Calculated properties

[r²SCAN] Σ17 STGB with boundary plane (223) and tilt axis [1-10] in cubic rock-salt MgO: distance of closest approach between Mg atoms = 2.60 Å, shortest Mg-O distance = 1.96 Å, distance of closest approach between O atoms = 2.61 Å